Computed values

With DD-RSH-CAM, we obtain for Be substituting for In in IGZO [R3m, no. 160] (remark: a charge may not be stable; the carriers may be the host's own; the host's gap may be too wide; this method missed its lab check) a (+3/+2) CTL above the VBM of 1.74 eV and a (+3/+2) CTL below the CBM of 2.72 eV. With r2SCAN+rVV10, we obtain for SiMe3F adsorbed on Ru(0001), with a quarter layer of O in hcp hollows (2×2) (coverage 0.99 per nm², intact) an E_def(surface) of 0.01 eV, an adsorbate distortion energy of 0.05 eV, an interaction energy of the strained adsorbate and surface in the distortion/interaction analysis of -0.93 eV and a nonlocal correlation contribution to the adsorption energy (dispersion) of -0.42 eV. Calculations on the reaction Hf(C2H5)2* + F* + C2H6(g) → Hf(C2H5)3* + HF(g) at a top Hf atom (originally bonded to 5 F and 1 O) on amorphous HfO2 with 6.7 F per nm² (1.19 nm² cell) with RPBE//r2SCAN+rVV10 (remark: not checked against measurements; a state may be metastable; one patch of a glass that a learned potential made; the surface is metastable, as it has a lower form) yield an energy change on ligand uptake of 3.21 eV. Calculations on the gas-phase reaction Li(thd) → Li + thd (thd: 2,2,6,6-tetramethyl-3,5-heptanedionato) with CCSD(T)//PBE0-D3(BJ) (remark: not checked against measurements) yield a BDE at 298 K of 490.2 kJ mol⁻¹. With rev-vdW-DF2 on r2SCAN+rVV10 geometries, we obtain for the reaction Si-H + H2 → Si-H + H2 of one molecule with one Si-H bond in amorphous Si40C44H60 (SiC:H, [H] = 42 at.%) (at one 1.49 Å bond picked for a low transition state, with the attacked Si bonded to 1 H and 3 C, and the leaving H to 1 Si) (remark: not checked against measurements; the glass is a bond-switching model) an energy of the pre-reaction complex relative to the gas-phase molecule and the bare glass of -0.01 eV. With transition-state theory on PBEsol with r2SCAN+rVV10's prefactor, we obtain for isolated Mo(ads) on biaxially strained Cu(100) (ε = −3%, compressive) (remark: not checked against measurements) a hopping rate per path in the easiest direction at 25 °C of 7500 s⁻¹, a hopping rate per path in the easiest direction at 100 °C of 390000 s⁻¹, a hopping rate per path in the easiest direction at 250 °C of 3.5e+07 s⁻¹ and a hopping rate per path in the easiest direction at 400 °C of 4.2e+08 s⁻¹. Calculations on an O atom (neighbours Ga at 1.84 Å (which has 4 O), In at 2.17 Å (5 O), In at 2.25 Å (5 O), In at 2.42 Å (5 O); 3.09 Å from the defect) at an O vacancy (charge +1; the missing O was bonded to 4 In; nearest metals In at 2.0 Å, In at 2.2 Å, In at 2.3 Å, In at 3.0 Å and Ga at 3.2 Å) in a-InGaO (In:Ga = 3:1) with HSE06 on r2SCAN geometries (remark: a learned potential made the glass; it may ionize in a larger cell; this form is never the stable one in HSE06) yield a spin-up minus spin-down s-electron count in the atomic PAW sphere of 0.010 electrons and a p-electron spin moment of the atom within its PAW sphere of 0.048 electrons. Calculations on N substituting for O in hafnium(IV) silicate [I4_1/amd, no. 141] (charge -1, atom: Si with 1 N at 1.64 Å and 3 O at 1.64 to 1.65 Å, 1.6 Å from the defect) with HSE06 ΔSCF on r2SCAN geometries (remark: such values missed their lab check; the frozen core may make Si's shifts 10 to 20% too large) yield a Si 2p core-level shift (CLS) referenced to the ideal bulk crystal of -1.28 eV. Calculations on the band of the O-H stretch of weakly hydrogen-bonded OH bonded to two Al (2 modes per cell) at the reacting site after the step O-H* + SiMe3(NMe2) → O-SiMe3* + HNMe2 on hydroxylated α-Al2O3(0001) (15.3 bridging OH/nm²) (1.4 nm² cell) with GGA-PBEsol (remark: the product may have lower forms) yield a ⟨d⟩ of the stretching bonds of 0.969 Å. With ωB97M-V/C-PCM//B3LYP-D4, we obtain for the aqueous oxidation of the Si-Ge bond of SiHF2-GeH3 (a cluster model of SiGe) by peracetic acid (3 further explicit waters, etchant at 1 mol/L, multistep oxidation) (remark: this method missed its lab check) a reactant-complex free energy at 25 °C, referenced to the free reactants of 26.0 kJ mol⁻¹, a first transition-state free energy with respect to infinitely separated reactants (silicon–oxygen bond formation and hydrogen transfer, 25 °C) of 35.2 kJ mol⁻¹, a ΔG of the adduct intermediate with respect to the separate reactants at 25 °C of 42.7 kJ mol⁻¹, a ΔG‡ of TS2 measured from the separated reactants at 25 °C (Ge–O formation with Si–Ge and O–O scission and H transfer) of 60.7 kJ mol⁻¹ and a ΔG of the product complex vs. separated reactants (25 °C) of -446.9 kJ mol⁻¹. Calculations on a free-standing (100) film of 6 cation layers cut from polar orthorhombic (Pca21) Hf0.5Zr0.5O2 (polar axis c, Hf and Zr in alternate planes, 1×2 cell, bare, doped with 1 Si for Hf per 51 Å² cell, dopants in the second cation layer at the face with the lower vacuum level before doping) with PBEsol on r2SCAN+rVV10 geometries (remark: the same calculation in r2SCAN+rVV10 missed its lab check; the doped film is only metastable; includes the doped film's leaving its phase with the dopants in the middle) yield a segregation energy E_seg with respect to the middle of the film (negative values favor segregation) of 0.143 eV per Si. With PBEsol ΔSCF on r2SCAN+rVV10 geometries, we obtain for a Ru atom (bonded to 4 O, and to Ir of the surface) of intact adsorbed RuO4 on bare Ir(111) (coverage 0.98 per nm²) (remark: its lab check passed, but had no case like this; its calibration, in a metal, may not carry over; at best metastable, as a reacted form is lower; less sure for a transition metal in a compound) a Ru 3d5/2 core-level binding energy relative to E_F (calibrated against one experimental peak) of 282.07 eV.